{"compound": "orthorhombic Hf₀.₅Zr₀.₅O₂(100) film on an amorphous Al₂O₃ substrate", "system": "Al atom (bonded to 6 O at 1.86 to 2.06 Å; bonded to the added O; 2.4 Å into the amorphous Al2O3 from the interface) at interstitial O (charge -2; 3.4 Å into the amorphous Al2O3 from the interface) in a stack", "method": "HSE06 ΔSCF", "remark": "atoms' shifts narrowly missed their lab check; one small model of the interface; the alloy is an ordered stand-in; includes a wider rearrangement of the stack; a lower structure may be missing; the frozen core made Al's shifts 12% off in test molecules", "ΔBE (Al 2p, same atom, with defect minus without) [eV]": -0.75}
{"compound": "m-zirconia", "system": "Zr-site Mn (Mn_Zr), charge 0, spin 3/2, about C1 symmetry, nucleus: Zr with 7 O at 2.06 to 2.28 Å, 3.3 Å from the atom with the most spin", "method": "DD-PBE0 on HSE06 geometries", "remark": "hardly checked against measurements for such a metal; the isotropic part is numerically unsure by about 3 MHz; the isotropic part lacks core polarization", "isotropic component of the ⁹¹Zr hyperfine tensor [MHz]": -3.52}
{"compound": "α-cristobalite SiO₂(101) slab bearing 4.9 single silanols (≡Si-OH) per square nanometer of surface", "system": "band of the Si-O stretch of OH bonded to Si (mixed with the bend of OH bonded to Si; motion of the slab's own bonds; the lower in wavenumber of 2 such; 2 modes per cell) at the reacting site before the step O-MoOCl3* + H2O → O-MoOCl2(OH)* + HCl (earlier: MoOCl4 binds at O-H and loses Cl as HCl), cell covering 1.6 square nanometres", "method": "DFT-PBEsol", "remark": "not checked against measurements; less sure, as it couples to atoms that were held", "IR intensity per cell with the field normal to the surface [km/mol]": 58}
{"compound": "pristine W(110)", "system": "band of the C-O stretch of CO bonded to Mo (the 3rd highest in wavenumber of 3 such; one mode per cell) at the reacting site after the step Mo(CO)6 → Mo(CO)5* + CO*, cell covering 1.1 square nanometres", "method": "r2SCAN+rVV10", "remark": "such values missed their lab check in r2SCAN+rVV10; the product may have lower forms", "harmonic frequency [cm^-1]": 2016}
{"compound": "amorphous InGaZnO_x (In/Ga/Zn molar ratio 2/2/1)", "system": "mean spectrum of 8 random O atoms, sample 7, generated by quenching, no defect introduced, smeared by 1 eV, energy axis anchored to the peak position measured for ZnO", "method": "r2SCAN with a full core hole", "remark": "such values missed their lab check; a learned potential made the glass", "O K-edge XANES onset energy at σ = 0.25 Mb [eV]": 532.21, "center of mass of the O K-edge XAS spectrum between 528 and 548 eV [eV]": 538.58, "energy position of peak 1 of 2 in the O K-edge X-ray absorption near-edge structure [eV]": 534.4, "O K-edge absorption peak energy (2nd of 2 peaks) [eV]": 537.2}
{"compound": "cobalt monosilicide", "space_group": "P2₁3, #198", "system": "S bound to the Co vacancy", "method": "DFT-r2SCAN", "remark": "not checked against measurements; the small cell strains the interstitial, raising its energy", "log₁₀(N_vac/N_host) for a trapped S fraction of 0.5 at T = 100 °C": -43.9, "log₁₀(N_vac/N_host) for a trapped S fraction of 0.5 at T = 400 °C": -24.6, "log₁₀(N_vac/N_host) for a trapped S fraction of 0.5 at T = 800 °C": -15.7}
{"compound": "nickel monosilicide", "space_group": "Pnma, #62", "system": "Si-site As (As_Si), MnP structure, 96-atom host supercell", "method": "DFT-r2SCAN", "remark": "so small an offset may be numerical", "displacement of As from the ideal lattice site [Å]": 0.02}
{"compound": "decomposition of SiH₃N(CH₃)₂* to SiH₂N(CH₃)₂* and H* on the Sc/Si-terminated (010) surface of ScSi indexed with c < a < b", "method": "RPBE//rev-vdW-DF2", "remark": "no saddle, as the path falls straight to the products; the top lies below the separated reactants or products", "top of the proposed energy profile, referenced to the adsorbed reactant [eV]": -0.01, "maximum energy along the proposed reaction path, relative to the gas-phase reactant [eV]": -0.61}
{"compound": "pre-reaction complex for the gas-phase abstraction reaction Zn(CH₃)₂ + Cl → Zn(CH₂)(CH₃) + HCl", "system": "multiplicity: doublet", "method": "PBE0-D3(BJ)//ωB97X-D3(BJ)", "remark": "not checked against measurements", "H_rel (298 K, separated reactants as zero) [kJ mol⁻¹]": -171.6}
{"compound": "Ir", "space_group": "Fm-3m", "system": "Ca on Ir's site", "method": "DFT-r2SCAN", "remark": "not checked against measurements", "Ca defect formation energy (reference: elemental bulk Ca) [eV]": 0.62}
{"compound": "OH adsorbed on fluorinated MgO(111) with 13.1 bridging F per nm²", "system": "molecular adsorbate, areal density 1.09 nm⁻²", "method": "ωB97M-V//r2SCAN+rVV10", "remark": "not checked against measurements", "E_ad (negative values indicate attraction to the surface) [eV]": -0.10}
{"compound": "Pt(CH₃)₂(CO)₂/Pt(111)", "method": "rev-vdW-DF2", "remark": "this method missed its lab check on binding energies", "ΔG of adsorption at 200 °C and a pressure of 10 Pa, harmonic adsorbate model [eV]": -1.31, "ΔG of adsorption at 300 °C and a pressure of 10 Pa, harmonic adsorbate model [eV]": -1.02, "ΔG of adsorption at 400 °C and a pressure of 10 Pa, harmonic adsorbate model [eV]": -0.73}
{"compound": "Ge₄Se₃S", "space_group": "P-1, #2", "system": "Ge-site Ti (Ti_Ge), chemically ordered alloy, 2i lattice site, coordination shell of 1 S and 2 Se with mean radius 2.53 Å", "method": "r2SCAN+rVV10 with HSE06 band edges", "remark": "this method missed its lab check", "highest stable charge state [e]": 1, "minimum stable charge state [e]": -1}
{"compound": "dissociation of adsorbed Al(CH₃CH(CH₂)CH₃) into adsorbed Al and adsorbed CH₃CH(CH₂)CH₃ on the Al-terminated Ni₂Al₃(10-11) surface", "method": "harmonic transition-state theory on r2SCAN+rVV10//rev-vdW-DF2", "remark": "the same calculation in rev-vdW-DF2 missed its lab check on barriers", "lg(k_fwd/s⁻¹) at 200 °C": 2.8, "lg(k_fwd/s⁻¹) at 300 °C": 4.5, "lg(k_fwd/s⁻¹) at 400 °C": 5.8, "log10 of the backward rate constant in site⁻¹ s⁻¹ at 300 °C and unit coverages": 2.6}
{"compound": "CH₄ adsorbed on the CH₃-precovered Si-terminated NiSi₂(111) surface (5.2 CH₃/nm²)", "system": "1.15 nm² of surface per periodic cell", "method": "optB88-vdW//rev-vdW-DF2", "remark": "the same calculation in rev-vdW-DF2 missed its lab check on clean surfaces", "adsorption energy, with more negative values meaning stronger binding [eV]": -0.21, "ΔΔE_ads vs. clean surface (positive = weaker binding) [eV]": -0.06}
{"compound": "alpha-Al2O3", "space_group": "R-3c", "system": "Zn on Al's site next to Zr on Al's site, charge -1, spin 1/2, about C1 symmetry, nucleus: Al with 6 O at 1.78 to 2.01 Å, 3.64 Å from the atom with the most spin", "method": "r2SCAN on HSE06 geometries", "aluminum-27 nuclear quadrupole coupling eQV_zz/h [MHz]": -6.64, "N↑ − N↓ in the atom's Voronoi cell [electrons]": 0.005}